Task: estimate the HSE06 result for a pair made of a vacancy on the Al sublattice and a Zn-for-Al substitution in aluminium nitride (ground-state configuration in each charge state) (remark: the spin is unsure; its two charges lie on unlike sites or axes; not checked against measurements).
Answer: (0/-1) charge transition level above the VBM at -1.5% hydrostatic volume change 1.477 eV, (0/-1) charge transition level above the VBM at +1.5% hydrostatic volume change 1.550 eV, ε(0/-1) − E_VBM at -2% biaxial (001) strain 1.599 eV, ε(0/-1) − E_VBM at +2% biaxial (001) strain 1.396 eV, defect level E(0/-1) − Ev in the most stable orientation, uniaxially stressed along [100] to -1% strain 1.536 eV and defect level E(0/-1) − Ev in the most stable orientation, uniaxially stressed along [100] to +1% strain 1.491 eV

Task: estimate the r²SCAN result for polar orthorhombic (Pca21) Hf0.5Zr0.5O2 with Ta on 12.5% of the cation sites and N on 6.25% of the anion sites (stress-free cell, one SQS of composition Hf14Zr14Ta4O60N4, uniform +P to -P reversal, polar ↔ spacer layers) (remark: the same calculation in r2SCAN+rVV10 missed its lab check; another path to the same state is lower; real films switch at far lower fields).
Answer: theoretical intrinsic coercivity from the steepest slope of the polarization-reversal path, forward 14.0 MV/cm and intrinsic coercive field from the maximum slope of the switching path, backward 9.6 MV/cm

Q: What does PBEsol on rescaled r2SCAN geometries give for cleavage through a sheet of Be on Mo sites in the (100) plane of Mo (Im-3m) (2.52 Be per nm² or 1 per 4 primitive cells of the plane, neutral cell, cut between atomic planes 1.58 Å apart) (remark: not checked against measurements; may be of another magnetic state)?
A: The ideal work of separation to form two relaxed surfaces is 6.47 J/m2.

Q: What does r2SCAN ΔSCF give for a pair made of a vacancy on the In sublattice and a S-for-As substitution in CuAu-I ordered InGaAs2 (In and Ga in alternate (001) planes (the real alloy is mostly random), charge -2, atom: As with 2 Ga at 2.45 Å and 1 In at 2.61 Å, 2.2 Å from the defect) (remark: such values missed their lab check; one k-point can split like atoms by about 0.3 eV)?
A: The As 3d BE shift vs. pristine crystal is -0.92 eV, the initial-state As 3d binding-energy shift with respect to the pristine crystal is -0.91 eV and the final-state contribution to the As 3d core-level shift relative to the perfect crystal is -0.01 eV.

Task: estimate the ωB97M-V/SMD//B3LYP-D4 result for acid-promoted hydrolysis of the Hf–N linkage in HfF3-NH2, a molecular model of surface-oxidised hafnium nitride, by H3O⁺ in the aqueous phase (with 3 extra water molecules treated explicitly, 1 mol L⁻¹ etchant, via hydrolysis) (remark: this method missed its lab check; includes the metal's uptake of water; the metal may hold too few waters).
Answer: electronic energy of the pre-reaction complex with respect to the separated reactants -253.5 kJ mol⁻¹, electronic energy of the transition state relative to the separated reactants (Hf-N breaks and H transfer) -205.0 kJ/mol and ΔEel(separated reactants → product complex) -254.2 kJ mol⁻¹

Task: estimate the PBE0-D4//rev-vdW-DF2 result for solid Os(tmeda)(acac)2 (hypothetical molecular crystal built by substitution into the Ru analogue's structure, P-1, 2 f.u. per primitive cell) (remark: the same calculation in rev-vdW-DF2 missed its lab check on differences between like compounds).
Answer: static sublimation energy without vibrational contributions 116.0 kJ mol⁻¹, heat of sublimation at 298 K (approximated as static energy − 2RT) 111.1 kJ mol⁻¹ and D4 London dispersion contribution to the sublimation energy (no vibrations) 131.1 kJ mol⁻¹

Q: What does ωB97M-V//ωB97X-D3(BJ) give for the gas-phase dissociative ionization e⁻ + Ti(OMe)4(NHMe2) → Ti(OMe)4 + HNMe2⁺ + 2 e⁻ (remark: not checked against measurements)?
A: The thermodynamic energy threshold E_thr at 0 K is 8.81 eV.

Task: estimate the PBEsol result for the band of the bend of SiH bonded to three Si (4 modes per cell) beside the reacting site before the step AsH3(g) → AsH2* + H* (at two bonded surface atoms (bare Ge and bare Ge)) on Si(110) slab with H atoms on the remaining surface sites (supercell cross-section 1.3 nm²).
Answer: intensity-weighted average harmonic wavenumber 590 1/cm